Simulation summary

Q: What does ωB97M-V//ωB97X-D3(BJ) give for the gas-phase dissociation AlCl(NHtBu)⁺ (rearranged) → Al(NHtBu)⁺ + Cl (remark: not checked against measurements)?
A: The ΔE of dissociation at 0 K is 4.66 eV.

Q: What does ωB97M-V//ωB97X-D3(BJ) give for the dissociation of ScHCl2⁻ into ScCl2⁻ and H in the gas phase (remark: not checked against measurements)?
A: The ΔE of dissociation at 0 K is 2.98 eV.

Task: estimate the ωB97M-V//ωB97X-D3(BJ) result for GaHI⁺ → GaH⁺ + I (gas phase) (remark: not checked against measurements).
Answer: ΔE of dissociation at 0 K 2.85 eV

Q: What does ωB97M-V//ωB97X-D3(BJ) give for ZnHBr⁺ → ZnBr⁺ + H (gas phase) (remark: not checked against measurements)?
A: The ΔE of dissociation at 0 K is 1.56 eV.

Task: estimate the ωB97M-V//ωB97X-D3(BJ) result for the gas-phase dissociation SnCl2I2⁻ → SnCl2I⁻ + I (remark: not checked against measurements).
Answer: ΔE of dissociation at 0 K 0.97 eV

Q: What does ωB97M-V//ωB97X-D3(BJ) give for the reaction ZrO(OH)2⁺(g) → ZrO(OH)⁺(g) + OH(g) (remark: not checked against measurements)?
A: The ΔE of dissociation at 0 K is 2.59 eV.

Q: What does ωB97M-V//ωB97X-D3(BJ) give for the gas-phase dissociation MgCl(OSiMe3)⁻ → MgCl⁻ + OSiMe3 (remark: not checked against measurements)?
A: The ΔE of dissociation at 0 K is 4.10 eV.

Task: estimate the ωB97M-V//ωB97X-D3(BJ) result for the gas-phase dissociation SiFCl⁻ → SiF + Cl⁻ (remark: not checked against measurements).
Answer: ΔE of dissociation at 0 K 1.82 eV

Q: What does ωB97M-V//ωB97X-D3(BJ) give for the gas-phase reaction BiS⁻ → Bi⁻ + S (remark: not checked against measurements)?
A: The ΔE of dissociation at 0 K is 3.77 eV.

Task: estimate the ωB97M-V//ωB97X-D3(BJ) result for the gas-phase dissociation AlMe(OEt)⁺ → Al(OEt) + CH3⁺ (remark: not checked against measurements).
Answer: ΔE of dissociation at 0 K 4.79 eV

Q: What does ωB97M-V//ωB97X-D3(BJ) give for the gas-phase dissociation Mo(CO)4(SMe2)⁻ → Mo(CO)3(SMe2)⁻ + CO (remark: not checked against measurements)?
A: The ΔE of dissociation at 0 K is 1.80 eV.

Task: estimate the ωB97M-V//ωB97X-D3(BJ) result for the gas-phase dissociation IrCp(C2H4)⁺ → IrCp⁺ + C2H4 (remark: not checked against measurements).
Answer: ΔE of dissociation at 0 K 2.44 eV

Task: estimate the ωB97M-V//ωB97X-D3(BJ) result for the gas-phase dissociation AlH2Me⁺ → AlH2⁺ + CH3 (remark: not checked against measurements).
Answer: ΔE of dissociation at 0 K 1.01 eV

Q: What does ωB97M-V//ωB97X-D3(BJ) give for the gas-phase dissociation n-C5H12⁺ → nBu + CH3⁺ (parent molecule: pentane) (remark: not checked against measurements)?
A: The ΔE of dissociation at 0 K is 3.51 eV.

Q: What does ωB97M-V//ωB97X-D3(BJ) give for the gas-phase dissociation InMeI2⁺ → InMeI⁺ + I (remark: not checked against measurements)?
A: The ΔE of dissociation at 0 K is 0.60 eV.

Task: estimate the ωB97M-V//ωB97X-D3(BJ) result for the gas-phase dissociation GaH2Cl⁻ → GaHCl + H⁻ (remark: not checked against measurements).
Answer: ΔE of dissociation at 0 K 3.24 eV

Q: What does ωB97M-V//ωB97X-D3(BJ) give for gas-phase bond cleavage in GeH(OH)⁻ yielding Ge(OH) + H⁻ (remark: not checked against measurements)?
A: The ΔE of dissociation at 0 K is 2.60 eV.

Q: What does ωB97M-V//ωB97X-D3(BJ) give for the gas-phase dissociation Ge(OH)(hfac)⁻ → Ge(hfac) + OH⁻ (hfac: hexafluoroacetylacetonato) (remark: not checked against measurements)?
A: The ΔE of dissociation at 0 K is 4.27 eV.

Q: What does ωB97M-V//ωB97X-D3(BJ) give for cleavage of the free Ru(C6H6) cation into Ru⁺ and a neutral C6H6 fragment (remark: not checked against measurements; unsure, as CCSD(T) disagrees; an atom's spin-orbit lowering may be too small)?
A: The ΔE of dissociation at 0 K is 2.64 eV.

Q: What does ωB97M-V//ωB97X-D3(BJ) give for the gas-phase dissociation SnH3I⁻ → SnH3 + I⁻ (remark: not checked against measurements)?
A: The ΔE of dissociation at 0 K is 0.68 eV.

Q: What does ωB97M-V//ωB97X-D3(BJ) give for the gas-phase dissociation GeHMe2⁻ → GeMe2⁻ + H (remark: not checked against measurements)?
A: The ΔE of dissociation at 0 K is 3.04 eV.

Q: What does ωB97M-V//ωB97X-D3(BJ) give for loss of F⁺ from gas-phase InF(OH)2⁺ leaving neutral In(OH)2 (remark: not checked against measurements)?
A: The ΔE of dissociation at 0 K is 11.34 eV.

Q: What does ωB97M-V//ωB97X-D3(BJ) give for the dissociation of GeCl2Br2⁻ into GeClBr2⁻ and Cl in the gas phase (remark: not checked against measurements)?
A: The ΔE of dissociation at 0 K is 1.99 eV.

Q: What does ωB97M-V//ωB97X-D3(BJ) give for the gas-phase dissociation TeMeCl⁺ → TeMe⁺ + Cl (remark: not checked against measurements)?
A: The ΔE of dissociation at 0 K is 2.65 eV.

Q: What does ωB97M-V//ωB97X-D3(BJ) give for the gas-phase dissociation InEt2(hmds)⁻ → InEt(hmds)⁻ + C2H5 (hmds: bis(trimethylsilyl)amido) (remark: not checked against measurements)?
A: The ΔE of dissociation at 0 K is 1.25 eV.

Q: What does ωB97M-V//ωB97X-D3(BJ) give for the gas-phase dissociation Zr(NEt2)2⁻ → Zr(NEt2)⁻ + NEt2 (remark: not checked against measurements)?
A: The ΔE of dissociation at 0 K is 3.69 eV.

Task: estimate the ωB97M-V//ωB97X-D3(BJ) result for the reaction Ru(CO)(PH3)⁺(g) → Ru(CO)(g) + PH3⁺(g) (remark: not checked against measurements).
Answer: ΔE of dissociation at 0 K 4.57 eV

Task: estimate the ωB97M-V//ωB97X-D3(BJ) result for the gas-phase dissociation HfMeF2⁺ → HfF2⁺ + CH3 (remark: not checked against measurements).
Answer: ΔE of dissociation at 0 K 3.46 eV

Q: What does ωB97M-V//ωB97X-D3(BJ) give for MnOF2⁺ → MnOF⁺ + F (gas phase) (remark: not checked against measurements; spin-contaminated)?
A: The ΔE of dissociation at 0 K is 2.85 eV.

Task: estimate the ωB97M-V//ωB97X-D3(BJ) result for the gas-phase dissociation AlBr3(PMe3)⁺ → AlBr2(PMe3) + Br⁺ (remark: not checked against measurements).
Answer: ΔE of dissociation at 0 K 7.23 eV

Task: estimate the ωB97M-V//ωB97X-D3(BJ) result for the gas-phase dissociation MoO2Cl(NMe2)⁻ → MoO2Cl + NMe2⁻ (remark: not checked against measurements).
Answer: ΔE of dissociation at 0 K 4.87 eV

Task: estimate the ωB97M-V//ωB97X-D3(BJ) result for AsFCl⁺ → AsF⁺ + Cl (gas phase) (remark: not checked against measurements).
Answer: ΔE of dissociation at 0 K 3.78 eV